{"compound": "Al₃PAs₂(112̄0) slab", "space_group": "P3m1, no. 156", "system": "film 8.0 angstroms in thickness", "method": "optB88-vdW", "remark": "doubtful: it includes the strain energy of another functional's geometry", "surface formation energy [J/m^2]": 0.94}
{"compound": "Ga₂AlSbAs₂(112̄0) slab", "space_group": "P3m1, no. 156", "system": "film 8.2 angstroms in thickness", "method": "PBEsol", "surface formation energy [J/m^2]": 0.61}
{"compound": "HgLiTe (mercury lithium telluride)", "space_group": "Pnma, no. 62", "system": "(100) surface, film 11.8 angstroms in thickness", "method": "PBE", "remark": "doubtful: the cells may differ in a second way, such as a distortion that only some of them made, so their differences needn't come from the stated change", "surface formation energy [J/m^2]": 0.36}
{"compound": "tetrataenite (NiFe)", "system": "(101) surface, film 12.3 angstroms in thickness", "method": "PBE", "surface formation energy [J/m^2]": 2.14}
{"compound": "Li2AgIn", "space_group": "F-43m", "system": "(110) surface, 11.5 Å film", "method": "r²SCAN", "remark": "doubtful: it includes the strain energy of another functional's geometry", "surface formation energy [J/m^2]": 0.84}
{"compound": "germanium(IV) sulfide(101̄1) slab", "space_group": "P3₂21, no. 154", "system": "film 8.0 angstroms in thickness", "method": "MACE-MPA-0+D3(BJ) (machine-learned potential)", "surface formation energy [J/m^2]": 0.54}
{"compound": "NiAs-type BiNi(101̄0) slab", "system": "film 10.7 angstroms in thickness", "method": "PW91", "remark": "doubtful: it includes the strain energy of another functional's geometry", "surface formation energy [J/m^2]": 0.65}
{"compound": "Pb2SSe", "space_group": "R-3m", "system": "(11-20) surface, 4.2 Å film", "method": "PBE", "remark": "doubtful: it includes the strain energy of another functional's geometry", "surface formation energy [J/m^2]": 0.24}
{"compound": "chalcopyrite CuInSe2", "space_group": "I-42d", "system": "(110) surface, 8.1 Å film", "method": "PBEsol", "surface formation energy [J/m^2]": 0.41}
{"compound": "Pt₂GeSi(100) slab", "space_group": "Pmn2₁, no. 31", "system": "film 5.4 angstroms in thickness", "method": "RPBE", "remark": "doubtful: it includes the strain energy of another functional's geometry", "surface formation energy [J/m^2]": 1.09}
{"compound": "C16 Zr₂Ni(101) slab", "system": "film 6.1 angstroms in thickness", "method": "r²SCAN", "remark": "doubtful: it includes the strain energy of another functional's geometry", "surface formation energy [J/m^2]": 1.85}
{"compound": "zincblende cadmium(II) sulfide(110) slab", "space_group": "F4̄3m, no. 216", "system": "film 6.2 angstroms in thickness", "method": "PBE", "remark": "doubtful: it includes the strain energy of another functional's geometry", "surface formation energy [J/m^2]": 0.38}